At the r²SCAN level, orthorhombic PdPt$_2$Ni$_5$ (space group Cmmm, no. 65) (remark: doubtful: it includes the strain energy of another functional's geometry) shows a ΔH$_{mix}$ relative to Pt$_3$Ni$_5$ (Cmmm) and Pd$_3$Ni$_5$ (Cmmm) of -10.40 meV per atom.